Within rev-vdW-DF2, Cu(CF2C(O)CHC(CF3)O) adsorbed on Al/Cu-terminated η2-CuAl(001) (axes b < c < a) is found to have a Cu–O bond distance in the adsorbate of 2.06 Å and a d_max(C-F) within the adsorbate of 1.41 Å.
Ni substituting for Ga at the As core of a 90° Shockley partial in GaAs [F-43m, cubic] (Burgers vector 1/6⟨112⟩, line along ⟨110⟩, glide plane (111), core structure: glide set, with the double-period reconstruction, one defect per 16.0 Å of line) was studied in HSE06 on r²SCAN geometries (remark: the same calculation in r2SCAN missed its lab check in Si; includes the potential of a charged line, which depends on the cell), where its binding energy to the dislocation (positive = attractive) at a Fermi level 0.25 eV above the VBM equals 0.60 eV and its binding energy to the dislocation (positive = attractive) at a Fermi level 1.11 eV above the VBM equals 1.24 eV.
an extra Rh atom in amorphous GeS2 (charge +1, Fermi level at mid-gap, mean over cells' lowest sites) was studied in r²SCAN+rVV10 on r²SCAN geometries (remark: not checked against measurements; a learned potential made the glass; the guest binds to a flaw of the glass in some cells; the glass settled further in some cells), where its formation energy in the Rh-rich limit (bulk Rh reference) equals 0.06 eV and its E_sol (ref. free Rh atom) equals -5.73 eV.
The reaction HfBr2* + 2 F* → Hf vacancy + HfF2Br2(g) at a top Hf atom (originally bonded to 6 F; already out on the surface, 6.3 Å from its lattice site) on fluorinated (-111) facet of m-HfO2 carrying 18.3 F per square nanometre (restructured surface, 1.31 nm² supercell) was studied in HSE06-D3(BJ)//r²SCAN+rVV10 (remark: not checked against measurements; the surface has many rebuilt forms, and lower ones may exist; the surface is metastable, as it has a lower form), where its desorption energy of the volatile etch product equals 2.67 eV.
An O atom (bonded to 3 Ga; 3.91 Å from the defect) at an O vacancy holding one H (charge +1; as H on metal; the missing O was bonded to 3 Ga; nearest metals Ga at 1.7 Å, Ga at 1.9 Å, Ga at 2.3 Å, Ga at 3.0 Å and Ga at 3.7 Å) in amorphous-phase Ga2O3 was studied in r²SCAN (remark: not checked against measurements; a learned potential made the glass; without the cell's charged background, about 0.2 eV higher per unit of positive charge; with the core hole its sign may differ), where its O 1s binding energy shift in the initial-state approximation, relative to the O mean in the pristine film equals -0.24 eV and its O 1s binding energy shift in the initial-state approximation, relative to the same atom without the defect equals 0.05 eV.
Within optB86b-vdW on r²SCAN geometries, Ag impurity in Ni2Si [Pnma, orthorhombic] (chemical-potential range limited by precipitation of the pure elements or by vacancies forming spontaneously, without other compounds as competing phases) (remark: not checked against measurements; the whole cell distorts, so it may depend on the cell's size; this route is in doubt) is found to have an activation energy for interstitial diffusion at equilibrium under Ni-rich conditions, referenced to the most stable site of 5.05 eV and an activation energy for interstitial diffusion at equilibrium under Si-rich conditions, referenced to the most stable site of 4.65 eV.
An In atom (with a share of the trapped electrons; neighbours O at 2.12, 2.16 and 2.25 Å; nearest metal Zn at 2.80 Å; 1.58 Å from the defect) at an O vacancy with one H 2.2 Å away (charge -1; as H on metal; the missing O was bonded to 2 In and 1 Zn; the metals nearest to the vacant site are In at 1.6 Å, Zn at 1.7 Å, In at 2.4 Å, Ga at 3.3 Å and In at 3.5 Å) in amorphous oxide with a metal composition of In:Ga:Zn = 3:1:1 was studied in r²SCAN (remark: such values missed their lab check, which had only other elements; a learned potential made the glass; it may ionize in a larger cell; metals trap two of the electrons, and in HSE06 such forms are almost never as stable as charge +1), where its quadrupole coupling constant C_Q of ¹¹⁵In equals -343 MHz and its EFG tensor asymmetry equals 0.73.
Within optB88-vdW//rev-vdW-DF2, atomic Cl on mixed-terminated (Al/Rh) RhAl(110) pre-dosed with 5.9 Cl per nm² (simulation cell of 1.01 nm² in the surface plane) (remark: the same calculation in rev-vdW-DF2 missed its lab check on clean surfaces) is found to have an E_ads (negative if bound) of -2.93 eV and a change in adsorbate binding energy from the clean surface (positive = weakened, negative = strengthened) of 0.57 eV.
Within HSE06, a N_3≡Sb configuration, Sb substituting for the dangling-bond Si, near the interface of Si3N4 on the polar GaN faces (amorphous Si3N4 on GaN(000-1) (N face), interface no. 2, 5.1 Å from the interface into the Si3N4) (remark: one site in one model) is found to have a net spin moment, q = +1 of 1 Bohr magnetons, a distance from the Sb atom to its nearest bonded neighbor, N, in the +1 charge state of 1.987 Å, an IAO partial charge on Sb (charge state +1) of 1.25 e and a maximum Hirshfeld spin moment on a single atom (N), charge state +1 of 0.59 Bohr magnetons.
Within one-shot HSE06 on r²SCAN+rVV10 orbitals and geometries, a substrate-free GeO2 film (tetragonal rutile, P42/mnm) with (101) orientation and 10 layers of cations (clean surface) (remark: not checked against measurements) is found to have a surface energy σ (mean of both faces) of 1.6 J m-2 and a total energy referenced to the bulk rutile structure (space group P42/mnm) of 233.1 meV per cation.
Within LAK on r²SCAN geometries, an O atom (bonded to 3 In and 1 Zn; 3.62 Å from the defect) at an O vacancy (charge +2; the missing O was bonded to 1 In, 1 Ga and 1 Zn; nearest metals In at 2.2 Å, Ga at 2.5 Å, Zn at 2.7 Å, Zn at 2.7 Å and In at 3.5 Å) in amorphous In-Ga-Zn oxide (In:Ga:Zn = 3:2:1) (remark: such values missed their lab check; a learned potential made the glass) is found to have a ¹⁷O quadrupolar coupling constant C_Q of 3.43 MHz.
Within HSE06 on r²SCAN geometries, a Ga atom (bonded to 4 O at 1.83 to 1.94 Å) in amorphous gallium-zinc oxide (5:1 Ga:Zn) (melt-quench model no. 7, without defects) (remark: such values missed their lab check; a learned potential made the glass) is found to have a C_Q (e²qQ/h) of ⁷¹Ga of -17.4 MHz.
A Zn atom (bonded to 4 O; to 5 O without the defect; 2.07 Å from the defect) at an O vacancy with one H 3.4 Å away (charge -1; as H on metal; the missing O was bonded to 1 Ga and 2 Zn; the metals nearest to the vacant site are Zn at 1.6 Å, Zn at 1.7 Å, Zn at 2.1 Å, Zn at 2.2 Å and Zn at 3.3 Å) in amorphous oxide with a metal composition of In:Ga:Zn = 1:1:4 was studied in HSE06 on r²SCAN geometries (remark: such values missed their lab check; a learned potential made the glass; it may ionize in a larger cell; metals trap two of the electrons, and in HSE06 such forms are almost never as stable as charge +1; includes a lasting rearrangement of the glass), where its C_Q (e²qQ/h) of ⁶⁷Zn equals 33.4 MHz.
Within PBEsol, the band of the bend of OH bonded to Si (mixed with the Si-O stretch of OH bonded to Si; motion of the slab's own bonds; the higher in wavenumber of 2 such; 4 modes per cell) at the reacting site before the step O-SiMe3* + AlCl3 → O-AlCl2* + SiMe3Cl (earlier: SiMe3(NMe2) binds at O-H and loses NMe2 as HNMe2) on α-cristobalite SiO2(101) slab bearing 4.9 single silanols (≡Si-OH) per square nanometer of surface (lateral cell size 1.6 nm²) (remark: not checked against measurements) is found to have an IR intensity per cell with the field normal to the surface of 48 km/mol.
Within HSE06, interstitial oxygen near the interfaces of SiO2 with the two polar faces of 4H-SiC (model 3) (0.1 Å into the 4H-SiC from interface 1, the Si face, (0001), of 4H-SiC against SiO2, bonded to 1 C + 1 Si at charge 0) (remark: one site in one model) is found to have a net spin moment, q = 0 of 0.00 Bohr magnetons, a distance from the O atom to its nearest bonded neighbor, C, in the 0 charge state of 1.449 Å and an IAO partial charge on O (charge state 0) of -0.65 e.
A C atom (bonded to O and Co; C-O 1.14 Å, C-Co 1.78 Å) of intact adsorbed Co(CO)3(NO) on hydroxylated monoclinic HfO2(-111), with 2.3 terminal OH and 2.3 bridging OH per nm² (coverage 0.76 per nm²) was studied in HSE06 ΔSCF on r²SCAN+rVV10 geometries (remark: its lab check passed, but had no case like this; a bond of the surface opens; less sure, as electrons probably drifted into a level that the hole pulls down), where its BE(C 1s) relative to E_vac of the surface prior to adsorption (single-line experimental calibration) equals 292.54 eV.
Within LAK on r²SCAN geometries, Fd-3m Ge with [Be_Ge] = 1.4×10²¹ cm⁻³ (3.12% of lattice sites) (periodically repeated neutral dopants, lattice constants fixed at the undoped r2SCAN values, no SOC, L-point conduction band edge) (remark: the same calculation in HSE06 missed its lab check) is found to have a calculated shift in bandgap energy from the undoped to the doped crystal (host-like band edges) of -0.074 eV.
GB diffusion of C in the Σ5 (210)[001] symmetric tilt GB of fcc Ir was studied in r²SCAN (remark: this method missed its lab check), where its Q = E_f + Em along [001] (E_f = 0 if no defect must form) equals 0.81 eV, its Q = E_f + Em along [1-20] (E_f = 0 if no defect must form) equals 1.39 eV, its activation energy difference relative to bulk diffusion, along the easiest direction equals -0.73 eV and its effective boundary activation energy with segregation, Qgb + E_seg, minus the bulk activation energy (lowest-Q direction) equals -2.43 eV.
Within r²SCAN on HSE06 geometries, interstitial vanadium (V, which isn't a vacancy) in zinc-blende SiGe [F-43m] (an ordered alloy, charge 0, spin 1/2, about C3v symmetry, nucleus: Si with 4 Ge at 2.38 to 2.42 Å and 1 V at 2.53 Å, 2.53 Å from the atom with the most spin) (remark: the ground state is unsure) is found to have a net unpaired spin inside the atomic Voronoi polyhedron of 0.002 electrons.
Within r²SCAN, Os impurity in MoC [P-6m2, hexagonal] (chemical-potential range limited by precipitation of the pure elements or by vacancies forming spontaneously, without other compounds as competing phases) (remark: not checked against measurements) is found to have an activation energy for interstitial diffusion at equilibrium under Mo-rich conditions, referenced to the most stable site of 10.38 eV and an activation energy for interstitial diffusion at equilibrium under C-rich conditions, referenced to the most stable site of 10.81 eV.
Within HSE06 on r²SCAN geometries, an In atom (bonded to 5 O; 3.81 Å from the defect) at interstitial H (charge -1; as a hydroxyl; nearest metals In at 2.4 Å, Ga at 2.4 Å, Ga at 2.5 Å, Ga at 2.8 Å and Ga at 3.1 Å) in amorphous indium-gallium oxide (1:1 In:Ga) (remark: such values missed their lab check, which had only other elements; a learned potential made the glass; it may ionize in a larger cell; metals trap two of the electrons, and in HSE06 such forms are almost never as stable as charge +1) is found to have a quadrupole coupling constant C_Q of ¹¹⁵In of 148 MHz.
An O atom (in ClO2W; bonded to W, and to Cu of the surface; one of 2 alike) of reacted WO2Cl2 (split into ClO2W (on Cu) and Cl (on Cu)) on bare Cu(111) (coverage 1.14 per nm²) was studied in RPBE ΔSCF on r²SCAN+rVV10 geometries (remark: its lab check passed, but had no case like this; other products may be lower), where its BE(O 1s) relative to the Fermi edge with single-line experimental calibration equals 530.25 eV.
Within r²SCAN+rVV10, Si on S's site in free-standing monolayer GaS (remark: such values missed their lab check) is found to have a (0/1-) level relative to the valence band maximum of 1.76 eV, a (0/1-) level's depth below the conduction band minimum of 1.05 eV, a (0/-1) charge transition level relative to the vacuum level of -4.74 eV, a (1-/2-) level relative to the valence band maximum of 2.96 eV, a (1-/2-) level's depth below the conduction band minimum of -0.16 eV and a (-1/-2) charge transition level relative to the vacuum level of -3.53 eV.
Within DD-PBE0 on HSE06 geometries, the Zn_Ga-Zn_Ga complex in 3C-GaP (charge -1, spin 1/2, about C2v symmetry, nucleus: Zn with 4 P at 2.35 to 2.39 Å, part of the defect, 2.39 Å from the atom with the most spin, mean of 2 alike) (remark: probably depends on the cell's size; the isotropic part lacks core polarization) is found to have a ⁶⁷Zn isotropic hyperfine interaction A_iso of -10.8 MHz and a ⁶⁷Zn anisotropic hyperfine constant b (A∥ = a + 2b) of 3.13 MHz.
Within G0W0@ωB97X-D3(BJ)//ωB97X-D3(BJ), gaseous TaOBr (name: bromooxotantalum) (remark: not checked against measurements; a ground state's spin is unsure) is found to have an IE of occupied level 1, numbered from the top with degenerate levels merged of 8.1 eV, an IE of occupied level 2, numbered from the top with degenerate levels merged of 8.5 eV, an IE of occupied level 3, numbered from the top with degenerate levels merged of 11.0 eV, an IE of occupied level 4, numbered from the top with degenerate levels merged of 11.2 eV, an IE of occupied level 5, numbered from the top with degenerate levels merged of 11.5 eV and an IE of occupied level 6, numbered from the top with degenerate levels merged of 12.1 eV.
Within HSE06-D3(BJ)//r²SCAN+rVV10, the etch step (*O)Si(OH)3 + H2O(g) + H2O(g) → *OH + H2O(g) + Si(OH)4(g) (H2O breaking the last Si-O back bond, with a second H2O as the proton's relay; once the site has reacted with 2 H2O) on non-crystalline Si2N2O with functional groups at areal densities of 1.7 nm⁻² (NH2), 3.4 nm⁻² (OH) and 3.4 nm⁻² (NH) (surface Si with pre-reaction bonds to O of 1.62, 1.63, 1.63 and 1.68 Å, of which the 1.68 Å one breaks, lateral cell area 1.18 nm²) (remark: r2SCAN+rVV10 missed its lab check on barriers; a higher saddle may lie on the way; its edge-sharing tetrahedra may be unusually reactive; one patch of a glass that a learned potential made; one site of one small amorphous model; the saddle covers only a later part of the step; the surface is metastable, as it has a lower form) is found to have an activation energy Ea with respect to the adsorbed reactant state of 1.60 eV and a relative TS energy (separated reactants = 0) of 0.17 eV.
Within HSE06, an O vacancy with added 2 H near the interface of amorphous ZrO2 on amorphous Al2O3 (0.1 Å into the amorphous Al2O3 from interface 1) (remark: one site in one model; the passivant doesn't stay bonded at the defect; the defect moves or rebonds away from this site; a nearby site is lower; a lower state of another sort isn't counted; its depth differs with its charge; this method missed its lab check) is found to have a +4/+2 trap level above the valence band edge of amorphous ZrO2 of 3.41 eV.
CH3COOH on the clean Au(111) surface (undissociated, 0.86 molecules/nm²) was studied in r²SCAN+rVV10 (remark: the real surface's reconstruction is left out), where its Bader net charge on the adsorbed molecule or its fragments equals 0.01 e and its Δφ upon adsorption equals -0.73 eV.
Within r²SCAN, an Bi atom dissolved interstitially in amorphous TiB2 (largest-void insertion with ionic relaxation, mean of the per-site values) (remark: a learned potential made the glass) is found to have a q_Bader(Bi) at the lowest-barrier saddle point of 0.07 e, a Bader atomic volume of Bi at the saddle point of the lowest-barrier jump of 21.9 Å^3, a magnetic moment of Bi at the saddle point of the lowest-barrier hop of 0 Bohr magnetons and a closest-atom distance from Bi at the transition state of the lowest-barrier diffusion hop of 2.28 Å.
Within rev-vdW-DF2, SiH3Cl adsorbed on Si-terminated IrSi(011) (axes b < a < c) precovered with 2.5 CH2CHCH2 per nm² (simulation cell of 1.57 nm² in the surface plane) is found to have a net adsorbate charge (Bader partitioning of the electron density) of -0.02 e, a work function shift upon adsorption of 0.15 eV and a wavenumber of the stiffest harmonic adsorbate mode of 2186 cm-1.
a shorted MFM stack of RuAl(110)/o-Hf0.5Zr0.5O2(001) (Pca21)/RuAl(110) (8 ML (cation planes), ordered, CsCl-type RuAl strained in-plane to the film, sharp interfaces, single domain, cubic-fluorite reference for P, 1/2 extra F per terminal cation at the top interface, P toward the top interface) was studied in TASK on r²SCAN+rVV10 geometries (remark: not checked against measurements), where its top-interface CBO shift from the stoichiometric-interface value equals 0.53 eV.
Within HSE06 on r²SCAN geometries, an In atom (bonded to 5 O; to 4 O without the defect; 3.89 Å from the defect) at an O vacancy (charge +2; the missing O was bonded to 2 In, 1 Ga and 1 Zn; nearest metals Ga at 1.6 Å, Zn at 2.1 Å, In at 2.6 Å, In at 2.8 Å and Zn at 3.4 Å) in amorphous oxide with a metal composition of In:Ga:Zn = 2:1:2 (remark: such values missed their lab check, which had only other elements; a learned potential made the glass) is found to have a quadrupole coupling constant C_Q of ¹¹⁵In of -383 MHz.